Calculated properties

monoclinic Cd3HgZn2Te6 in Cm / PET-OMAD-S (machine-learned potential) / softest optical mode frequency at q = 0 (negative if unstable): 21.13 cm⁻¹
trigonal Nb4CN3 in P-3m1 / SevenNet-0 (machine-learned potential) / softest optical mode frequency at q = 0 (negative if unstable): 75.48 cm⁻¹
orthorhombic ordered Ba0.5Sr0.5HfO3 in Imm2, at 20 GPa / PBEsol / softest optical mode frequency at q = 0 (negative if unstable): -31.30 cm⁻¹ / average electronic part of the relative permittivity: 4.694 / static refractive index n(0) averaged over directions: 2.167
epsilon-TiH2 in I4/mmm, +1.6% equibiaxial strain in (001) / PET-OMAD-S (machine-learned potential) / softest optical mode frequency at q = 0 (negative if unstable): 1128 cm⁻¹
HfF2I2 in Cmmm, at 1 GPa / PBE+D3(BJ) / softest optical mode frequency at q = 0 (negative if unstable): 36.86 cm⁻¹
1H-CaAlSi in P-6m2 / PBE+rVV10L / softest optical mode frequency at q = 0 (negative if unstable): 103.0 cm⁻¹
tetragonal ordered Mg0.75Zn0.25O in P4/mmm, at 5 GPa / PBEsol / softest optical mode frequency at q = 0 (negative if unstable): 147.6 cm⁻¹
tetragonal GeSi2 in I-4m2, +2% [001] uniaxial strain / GFN1-xTB (tight binding) / softest optical mode frequency at q = 0 (negative if unstable): 82.74 cm⁻¹
tetragonal SrAl4 in I4/mmm, -1.5% [001] uniaxial strain / PBE / softest optical mode frequency at q = 0 (negative if unstable): 51.84 cm⁻¹
cubic CoCu2 in Fm-3m / LDA / softest optical mode frequency at q = 0 (negative if unstable): 198.1 cm⁻¹
tetragonal ScTaN2F2 in P-4m2, constrained to the YTaN2F2 lattice / PBE / softest optical mode frequency at q = 0 (negative if unstable): -47.10 cm⁻¹
K5AgTe3 in P-62m / PBEsol / softest optical mode frequency at q = 0 (negative if unstable): 23.27 cm⁻¹
Ag5CuGe2 in Pm / PET-MAD-S 1.6 (machine-learned potential) / softest optical mode frequency at q = 0 (negative if unstable): 44.49 cm⁻¹
cinnabar (HgS) in P3221, -1.5% biaxial strain in the (10-10) plane / PET-MAD-S 1.6+D3(BJ) (machine-learned potential) / softest optical mode frequency at q = 0 (negative if unstable): 39.79 cm⁻¹
trigonal Ga2AlBAs4 in P3m1, -3% [1-100] uniaxial strain / PBEsol / softest optical mode frequency at q = 0 (negative if unstable): 47.67 cm⁻¹
WMoSe3Te in P3m1, -0.8% biaxial strain in the (0001) plane / rev-vdW-DF2 / softest optical mode frequency at q = 0 (negative if unstable): 25.02 cm⁻¹
SrCd2As2 in P-3m1, +3% uniaxial strain along [1-100], other dimensions held / optB88-vdW (remark: doubtful: the differences between the cells may be largely numerical noise or rounding) / softest optical mode frequency at q = 0 (negative if unstable): 58.92 cm⁻¹
tetragonal In3SbP2 in I-4m2 / LDA+SOC / softest optical mode frequency at q = 0 (negative if unstable): 42.84 cm⁻¹
rutile GeO2 in P42/mnm, +0.75% biaxial strain in the (110) plane / MACE-MPA-0 (machine-learned potential) / softest optical mode frequency at q = 0 (negative if unstable): 163.6 cm⁻¹
Ta2CN in P4/mmm / PET-OMAD-S (machine-learned potential) / softest optical mode frequency at q = 0 (negative if unstable): -90.07 cm⁻¹
orthorhombic Al3PAsSb in Imm2 / PBE / softest optical mode frequency at q = 0 (negative if unstable): 72.87 cm⁻¹
tetragonal ordered Ge0.125Si0.875 in P-4m2, -1% equibiaxial strain in (001) / GFN1-xTB (tight binding) / softest optical mode frequency at q = 0 (negative if unstable): 87.19 cm⁻¹
rhombohedral Cu6Hg3As4S12 in R3, +3% [0001] uniaxial strain / PBEsol / softest optical mode frequency at q = 0 (negative if unstable): 36.96 cm⁻¹
tetragonal ordered HgS0.5Se0.5 in P-4m2 / PBE / softest optical mode frequency at q = 0 (negative if unstable): 20.68 cm⁻¹
Cs2CaH2Cl2 in P4/mmm / SevenNet-l3i5+D3(BJ) (machine-learned potential) / softest optical mode frequency at q = 0 (negative if unstable): 32.97 cm⁻¹
LaYO3 in P3m1 / MACE-MPA-0+D3(BJ) (machine-learned potential) / softest optical mode frequency at q = 0 (negative if unstable): 111.2 cm⁻¹
TiSi2O6 in C222, at 6 GPa / rigid-ion Morse (force field) / softest optical mode frequency at q = 0 (negative if unstable): -128.0 cm⁻¹
trigonal ordered Cs0.5Rb0.5I in P-3m1, constrained to the CsRbBr2 lattice / PBE / softest optical mode frequency at q = 0 (negative if unstable): 59.42 cm⁻¹
In3O4 in Fd-3m / PBE / softest optical mode frequency at q = 0 (negative if unstable): 77.03 cm⁻¹
BiIn3O6 in R3 / MACE-MPA-0 (machine-learned potential) / softest optical mode frequency at q = 0 (negative if unstable): 99.07 cm⁻¹
orthorhombic ordered Cd0.5Hg0.5Se0.5Te0.5 in Pmm2 / LDA / softest optical mode frequency at q = 0 (negative if unstable): 25.40 cm⁻¹
orthorhombic ordered AlAs0.25Sb0.75 in Amm2 / PET-MAD-S 1.6 (machine-learned potential) / softest optical mode frequency at q = 0 (negative if unstable): 46.58 cm⁻¹